First-principles data

r²SCAN + SOC predicts that p-type transport in CaZnGe [P6_3/mmc, hexagonal] (remark: The undoped crystal's own electrons and holes change the coefficient by 10 μV/K or more up to 10²⁰ per cm³ at 300 K, up to 10²⁰ at 600 K and up to 10²⁰ at 900 K, and the second set's often at heavier doping and lower temperature too. Those values, of which some even have their sign reversed, hang on the overlap, and on giving electrons and holes the same relaxation time. r2SCAN can close a real gap. HSE06 gives these bands no gap) has a Seebeck coefficient at 900 K (doping 1e+20 per cm³) of -8 μV/K. DFT-r2SCAN gives Pt3Au [Pm-3m, cubic] a field gradient Vzz (Pt) of 4.05 ×10²¹ V/m², a field gradient's asymmetry (Pt) of 0.00 and a field gradient Vzz (Au) of 0.00 ×10²¹ V/m². DFT-r2SCAN predicts that Ca3Pd3Pt [Cmcm] has a field gradient Vzz (Pt) of 18.1 ×10²¹ V/m² and a field gradient's asymmetry (Pt) of 0.83. r²SCAN with HSE06 band edges predicts that a Co-for-Ta substitution in fergusonite yttrium orthotantalate [C2/c, monoclinic] (Δμ at the growth limit of lowest defect ΔHf) has a formation energy with Fermi level at valence band top (charge +2) of 0.44 eV. DFT-r2SCAN gives the 197Au Mössbauer spectrum of AuSc4Se2S [P2/m] a quadrupole splitting (Au) of 2.85 mm/s, a field gradient Vzz (Au) of 23.9 ×10²¹ V/m² and a field gradient's asymmetry (Au) of 0.90. r²SCAN + SOC gives TiV2Cu [P4mm] a magnetic anisotropy constant of 0.16 MJ/m³ and a magnetic anisotropy energy of 0.055 meV per magnetic atom. DFT-r2SCAN predicts that a Mn-for-Sn substitution in Sn33.33O66.67 glass (at.%) (mean over sites, Fermi level at the valence band's top, against δ-Mn and grey Sn) (remark: the same calculation in HSE06 failed its lab check; a learned potential made the glass; only 2 of 6 sites gave a value) has a formation energy (charge -2) of 3.85 eV. HSE06 + SOC gives holes in MgNiO3 [R-3] (remark: The holes are so heavy that they may hop rather than move in bands, which the calculation assumes) a highest power factor over relaxation time (300 K) of 30 ×10¹⁰ W/(m K² s), a highest power factor over relaxation time (600 K) of 35 ×10¹⁰ W/(m K² s) and a highest power factor over relaxation time (900 K) of 34 ×10¹⁰ W/(m K² s). r²SCAN shifted to the HSE06 gap predicts that Na6RhF12 [P-1, triclinic] has a direct absorption at 589 nm of 20 per μm. HSE06 + SOC gives an In0.375Al0.4375Ga0.1875P/GaAs heterostructure, pseudomorphic on GaAs(001) an electron barrier from the first layer into the second of -0.183 eV. HSE06 + SOC predicts that holes in WMo2Te2Se4 [P3m1] has a highest power factor over relaxation time (300 K) of 10 ×10¹⁰ W/(m K² s), a highest power factor over relaxation time (600 K) of 16 ×10¹⁰ W/(m K² s) and a highest power factor over relaxation time (900 K) of 20 ×10¹⁰ W/(m K² s). DFT-r2SCAN gives a neutral Ti vacancy in Ti2Pd3 [Cmcm] (Ti-rich) (remark: ends as Pd on Ti's site beside a vacancy of Pd) a formation energy of 2.0 eV. DFT-r2SCAN predicts that SrCa2Al2 [C2/m, monoclinic] has a states at the Fermi level per eV per atom of its element (Sr 4d) of 0.64, a states at the Fermi level per eV per atom of its element (Ca 3d) of 0.50 and a states at the Fermi level per eV per atom of its element (Al 3p) of 0.54. DFT-r2SCAN predicts that CeAlH6 [R-3, rhombohedral] has a magnetisation of 0.16 T. r²SCAN+U shifted to the HSE06 gap gives NaV2O4 [C2/c, monoclinic] a direct absorption at 589 nm of 22 per μm. DFT-r2SCAN predicts that the 193Ir Mössbauer effect in IrPdZnAl [P4mm, tetragonal] has a quadrupole splitting (Ir) of 0.47 mm/s, a field gradient Vzz (Ir) of 3.06 ×10²¹ V/m² and a field gradient's asymmetry (Ir) of 0.00. DFT-r2SCAN predicts that FeIr3Al4 [P4/mmm] has a least unscreened plasma energy over polarisations of 4.09 eV, a lowest plasmon of 23.49 eV and a width of hyperbolic range of 0.00 eV. DFT-HSE06 gives a Fe interstitial in diamond cubic elemental silicon [Fd-3m, cubic] a transition level above valence band (+1/0) of 0.76 eV and a transition level below conduction band (+1/0) of 0.39 eV. As measured, Si (Fd-3m) has a defect level above the valence band of 0.4 eV (single crystal, for Fe, interstitial, donor) and a defect level below the conduction band of 0.78873 eV (single crystal, for Fe, donor, neutral interstitial Fe, 0/+, lowest of three series (Fe+ core in ground level), transmission and photothermal ionization). r²SCAN + SOC predicts that MgTiCo2 [P4/mmm] has an orbital moments (spins along a, Co) of 0.048 μB. r²SCAN+rVV10 gives ZrCl (zirconium(I) chloride) [P-3m1, trigonal] a universal anisotropy index of 3.3. r²SCAN with HSE06 band edges gives Zr on InAlAs2(110) (remark: this method failed a lab check: a barrier's change between two contacts on one III–V crystal; this method failed a lab check: a barrier's change between two nitrides or other such compounds on Si or Ge) an electron barrier of 0.35 eV and a hole barrier of 1.01 eV. DFT-r2SCAN predicts that the 197Au Mössbauer spectrum of PtAu4 [I4/m] has a quadrupole splitting (Au) of 0.36 mm/s, a field gradient Vzz (Au) of 3.02 ×10²¹ V/m² and a field gradient's asymmetry (Au) of 0.92. r²SCAN + SOC predicts that MnNiIr2 [P4/mmm, tetragonal] has an orbital moments (spins along c, Ir) of 0.067 μB and an orbital moments (spins along a, Ir) of 0.099 μB. DFT-r2SCAN predicts that Ta4NiIr [I422, tetragonal] has a field gradient Vzz (Ir) of -3.99 ×10²¹ V/m², a field gradient's asymmetry (Ir) of 0.00, a quadrupole coupling size (Ir) of 78.8 MHz and a highest NQR line (Ir) of 39.4 MHz. DFT-r2SCAN gives the 193Ir Mössbauer effect in Ti2Ir [I4/mmm, tetragonal] a quadrupole splitting (Ir) of -1.70 mm/s, a field gradient Vzz (Ir) of -11.0 ×10²¹ V/m² and a field gradient's asymmetry (Ir) of 0.00. DFT-r2SCAN gives the 197Au Mössbauer effect in Zr6MnAu2 [P-62m, hexagonal] a quadrupole splitting (Au) of 3.25 mm/s, a field gradient Vzz (Au) of 30.7 ×10²¹ V/m² and a field gradient's asymmetry (Au) of 0.00. DFT-r2SCAN predicts that La4IrZn3 [P4/mmm, tetragonal] has a resistivity times mean free path along worst axis of 24.1 ×10⁻¹⁶ Ω m². r²SCAN + SOC gives Mo2FeGaN [P4/mmm, tetragonal] a magnetic anisotropy constant of -0.099 MJ/m³ and a magnetic anisotropy energy of -0.039 meV per magnetic atom. DFT-HSE06 gives mobile electrons in Ruddlesden-Popper Ca4Ti3O10 a Seebeck coefficient at 900 K (doping 1e+18 per cm³) of -697 μV/K, a Seebeck coefficient at 900 K (doping 1e+19 per cm³) of -499 μV/K, a Seebeck coefficient at 900 K (doping 1e+20 per cm³) of -303 μV/K and a Seebeck coefficient at 900 K (doping 1e+21 per cm³) of -133 μV/K. r²SCAN+rVV10 with HSE06 band edges gives F-43m ScPtSb(100) on Pnma PbCl2(100) (remark: this method missed its lab check) a conduction offset (film less substrate) of 0.10 eV. r²SCAN + SOC predicts that MnTi2NbO8 [Cmmm] has an orbital moments (spins along [0.03 1 0], Mn) of -0.023 μB and an orbital moments (spins along c, Mn) of -0.005 μB. DFT-r2SCAN predicts that the 189Os Mössbauer effect in LaOs2Al2B [P4/mmm, tetragonal] has an isomer shift against a source of ¹⁸⁹Ir (Os) of 0.10 mm/s, a quadrupole coupling (Os) of -14.66 mm/s, a field gradient Vzz (Os) of -20.6 ×10²¹ V/m² and a field gradient's asymmetry (Os) of 0.71.